{"compound": "Sc4Ir7Ga6", "space_group": "Im-3m", "method": "r2SCAN+rVV10", "formation energy from the elements [eV/atom]": -0.81}
{"compound": "Ba3CuGa2", "space_group": "C2/c", "method": "PBEsol", "volume [Å3/atom]": 31.6}